Computed values

We ran r2SCAN meta-GGA on an O atom (bonded to 4 Zn; 2.87 Å from the defect) at interstitial H (charge -1; as H on metal; nearest metals Zn at 1.6 Å, Zn at 1.7 Å, Zn at 2.7 Å, Zn at 2.9 Å and Zn at 3.0 Å) in amorphous oxide of Ga and Zn in the atomic ratio 1:5 (remark: not checked against measurements; a learned potential made the glass; usually not the lowest form at this charge; includes a lasting rearrangement of the glass; without the cell's charged background, about 0.2 eV higher per unit of positive charge; with the core hole its sign may differ) and found that its initial-state ΔBE(O 1s) vs. the O mean in the defect-free film is -0.94 eV and its initial-state oxygen 1s core-electron binding energy minus that of the same atom without the defect is -0.52 eV.